Computed values

## Sn₃O₄ in P2₁/c
r2SCAN+rVV10 results
net magnetic moment μ: 0.0 μB per atom

## Mg₂IrSn in P4₂/mnm
r2SCAN+rVV10 results
net magnetic moment μ: 0.0 μB per atom

## Li2CuTaTe4 in P-42m
DFT-r2SCAN results
net magnetic moment μ: 0.0 μB per atom

## LiW3O8 in P-1
DFT-r2SCAN results
net magnetic moment μ: 0.0 μB per atom

## YIrTeS₂ in Pnma
DFT-r2SCAN results
net magnetic moment μ: 0.0 μB per atom

## SiS in Pnma
r2SCAN+D4 results
net magnetic moment μ: 0.0 μB per atom

## ordered CdGe₀.₅Si₀.₅P₂ in I4̄
DFT-HSE06 results
net magnetic moment μ: 0.0 μB per atom

## ZrOS in R3̄m
DFT-HSE06 results
net magnetic moment μ: 0.0 μB per atom

## Cu₃Zn₂S₅ in R3m
DFT-r2SCAN results
net magnetic moment μ: 0.0 μB per atom

## RbSc₂NbO₆ in C2/m
PBE0 results
net magnetic moment μ: 0.0 μB per atom

## HfTa4WGa4 in P4/m
r2SCAN+rVV10 results
net magnetic moment μ: 0.0 μB per atom

## Nb₃W in P4/mmm
DFT-r2SCAN results
net magnetic moment μ: 0.0 μB per atom

## CaAsPO6 in P-6c2
DFT-r2SCAN results
net magnetic moment μ: 0.0 μB per atom

## bcc Mo
DFT-r2SCAN results
net magnetic moment μ: 0.0 μB per atom

## Y₂AsN in R3̄m
DFT-r2SCAN results
net magnetic moment μ: 0.0 μB per atom

## Hf2TiSnB4 in R-3m
DFT-PBEsol results
net magnetic moment μ: 0.0 μB per atom